Simulation summary

crystal & space group & theory & result \\
\hline
Li$_3$Co$_3$MnO$_8$ & C2/m, #12 & r2SCAN+U shifted to the HSE06 gap & n(589 nm, E ⊥ ab) 2.17; refractive index for 589 nm light polarised parallel to the a-axis 2.49; refractive index at 589 nm for light polarized along b 2.52 \\
KNaCrO4 & P3m1 & r2SCAN shifted to the HSE06 gap & n(E ⊥ c) at 589 nm 1.90; RI at 589 nm (along c) 1.94 \\
C$_{14}$H$_{28}$CdN$_2$O$_{12}$S$_2$ & P$\bar{1}$, #2 & r2SCAN+rVV10 shifted to the HSE06 gap & index of refraction at 589 nm for light polarized 48° from the c-axis 1.53; n (λ = 589 nm, E at 15° to a) 1.71; index of refraction at 589 nm for light polarized 47° from the c-axis 1.72 \\
C$_5$H$_{12}$ClGaO & P2$_1$/c, #14 & r2SCAN+rVV10 shifted to the HSE06 gap & refractive index at 589 nm for light polarized along b 1.57; n(589 nm, E ⊥ ab) 1.57; refractive index for 589 nm light polarised parallel to the a-axis 1.59 \\